DFT results

According to PBEsol, the band of the bend of SiH bonded to three Si (2 modes per cell) at the reacting site after the step GeH4(g) → GeH3* + H* (at two neighbouring top atoms (bare Si and bare Si)) on otherwise hydrogen-terminated Si(111) surface (supercell cross-section 1.2 nm²) (remark: not checked against measurements; the product may have lower forms) has an I<sub>IR</sub> per cell (E ⊥ surface) of 0.1 km/mol.

At the PBEsol level, the band of the antisymmetric C-H stretch of CH3 bonded to N (the higher in wavenumber of 2 such; 7 modes per cell) at the reacting site after the step Hf(NMe2)4 → Hf(NMe2)3* + NMe2* on uncovered (0001) face of ruthenium (supercell cross-section 1.0 nm²) (remark: not checked against measurements; the product may have lower forms) shows an I<sub>IR</sub> per cell (E ⊥ surface) of 41 km/mol.

According to PBEsol, the band of the antisymmetric deformation of CH3 bonded to Si (6 modes per cell) at the reacting site after the step N-H* + SiMe3Cl → N-SiMe3* + HCl on β-Si<sub>3</sub>N<sub>4</sub>(0001) (NH<sub>2</sub>: 6.0 nm⁻², NH: 6.0 nm⁻²) (supercell cross-section 1.5 nm²) (remark: not checked against measurements; the product may have lower forms) has an I<sub>IR</sub> per cell (E ⊥ surface) of 6.1 km/mol.

According to r²SCAN+rVV10, the band of the bend of OH bonded to Si (the 2nd highest in wavenumber of 3 such; one mode per cell) at the reacting site after the step O-H* + Si(nPr)(OMe)3 → O-Si(nPr)(OMe)2* + MeOH on OH-terminated α-cristobalite SiO<sub>2</sub>(101) with 4.9 single Si-OH groups per nm² (supercell cross-section 1.6 nm²) (remark: not checked against measurements; the product may have lower forms) has an I<sub>IR</sub> per cell (E ⊥ surface) of 5.4 km/mol.

According to r²SCAN+rVV10, the band of the C-H stretch of CH bonded to two C (the higher in wavenumber of 2 such; one mode per cell) at the reacting site after the step O-H* + Hf(MeCp)2Me(OMe) → O-Hf(MeCp)2(OMe)* + CH4 on hydroxylated α-Al<sub>2</sub>O<sub>3</sub>(0001) with a bridging OH density of 15.3 nm⁻² (supercell cross-section 1.4 nm²) (remark: not checked against measurements; the product may have lower forms) has an I<sub>IR</sub> per cell (E ⊥ surface) of 1.9 km/mol.

According to PBEsol, the band of the bend of OH bonded to two Hf (the lower in wavenumber of 2 such; one mode per cell) at the reacting site after the step O-H* + SiMe2(NMe2)2 → O-SiMe2(NMe2)* + HNMe2 on hydroxylated monoclinic HfO2(-111), with 2.3 terminal OH and 2.3 bridging OH per nm² (1.3 nm² cell) (remark: not checked against measurements; the product may have lower forms) has an I<sub>IR</sub> per cell (E ⊥ surface) of 4.6 km/mol.

According to PBEsol, the band of the umbrella of SiH3 bonded to Si (one mode per cell) at the reacting site after the step Si2H6(g) → Si2H5* + H* (at the two atoms of one dimer (bare Si and bare Si)) on clean Si0.25Ge0.75(001)-2×1 (supercell cross-section 2.5 nm²) (remark: not checked against measurements; the product may have lower forms) has an I<sub>IR</sub> per cell (E ⊥ surface) of 13 km/mol.

According to rev-vdW-DF2, the band of the antisymmetric Si-C stretch of CH3 bonded to Si (mixed with the rock of CH3 bonded to Si; one mode per cell) at the reacting site after the step O-H* + SiMe3(NMe2) → O-SiMe3* + HNMe2 on hydroxylated (-111) face of monoclinic-phase ZrO<sub>2</sub> with bridge-bonded OH at an areal density of 4.5 nm⁻² (supercell cross-section 1.3 nm²) (remark: not checked against measurements; the product may have lower forms) has an I<sub>IR</sub> per cell (E ⊥ surface) of 0.0 km/mol.

According to r²SCAN+rVV10, the band of the up-and-down vibration of H bonded to three Mo (mixed with the in-plane vibration of H bonded to three Mo; one mode per cell) at the reacting site before the step F* + H* → HF (earlier: HF dissociates at a bond to H) on uncovered (110) face of molybdenum (supercell cross-section 1.1 nm²) (remark: not checked against measurements) has an I<sub>IR</sub> per cell (E ⊥ surface) of 0.6 km/mol.

According to rev-vdW-DF2, the band of the bend of NH bonded to three Al (the highest in wavenumber of 4 such; one mode per cell) at the reacting site after the step N-H* + SiMe3(NMe2) → N-SiMe3* + HNMe2 on AlN(10-10), with one NH2 on each top Al and one H on each top N (0.9 nm² cell) (remark: not checked against measurements; the product may have lower forms) has an I<sub>IR</sub> per cell (E ⊥ surface) of 0.0 km/mol.

At the rev-vdW-DF2 level, the band of the bend of CH bonded to two C (mixed with the bend of CH bonded to two C and Cu; the 6th highest in wavenumber of 8 such; one mode per cell) at the reacting site after the step aniline → NHPh* + H* (aniline dissociates at a bond to H) on uncovered (111) face of copper (supercell cross-section 0.9 nm²) (remark: not checked against measurements; the product may have lower forms) shows an I<sub>IR</sub> per cell (E ⊥ surface) of 1.0 km/mol.

According to r²SCAN+rVV10, the band of the bend of GeH bonded to three Ge (2 modes per cell) at the reacting site after the step Si2H6(g) → Si2H5* + H* (at neighbouring atoms of two dimers in one row (bare Ge and bare Ge)) on clean Ge(001)-(2×1) surface (supercell cross-section 2.6 nm²) (remark: not checked against measurements; this method's intensities are noisy on Si and Ge, and weak ones by twofold or more; the product may have lower forms) has an I<sub>IR</sub> per cell (E ⊥ surface) of 0.1 km/mol.

According to r²SCAN+rVV10, the band of the torsion of OH bonded to Ga (mixed with the skeletal bend at Ga bonded to four O; the lower in wavenumber of 2 such; 3 modes per cell) on hydroxylated (010)-oriented β-Ga<sub>2</sub>O<sub>3</sub> surface with 5.8 × 10¹⁴ terminal and 5.8 × 10¹⁴ bridging OH per cm² (supercell cross-section 1.4 nm²) (remark: not checked against measurements; noisy force constants; less sure, as it couples to atoms that were held) has an I<sub>IR</sub> per cell (E ⊥ surface) of 3.0 km/mol.

At the rev-vdW-DF2 level, the band of the Mg-O stretch of OH bonded to three Mg (2 modes per cell) at the reacting site after the step O-H* + MoO2Cl2 → O-MoO2Cl* + HCl on hydroxylated MgO(111), with 13.1 bridging OH per nm² (0.9 nm² cell) (remark: not checked against measurements; the product may have lower forms; less sure, as it couples to atoms that were held) shows an I<sub>IR</sub> per cell (E ⊥ surface) of 0.9 km/mol.